When Fm-3m SrSe(100)/P3121 Te(10-10) is calculated with r2SCAN+rVV10 with HSE06 band edges, the valence offset (film less substrate) is -0.82 eV and the conduction offset (film less substrate) is 1.71 eV.
When an a-Mg0.6Hf0.4O1.4/4H-SiC gate stack is calculated with dielectric-dependent PBE0 (remark: a learned potential made the glass), the calculated insulator gap is 6.213 eV.